DFT results

We ran r²SCAN on (Ta, N)-codoped Pbcn HfO$_2$ with 12.5% of the cations replaced by Ta and 6.25% of the anions by N (0 GPa, Hf$_{28}$Ta$_4$O$_{60}$N$_4$ quasirandom supercell, single configuration) (remark: not checked against measurements) and found that its energy referenced to the polar Pca21 structure is 5.9 meV per formula unit.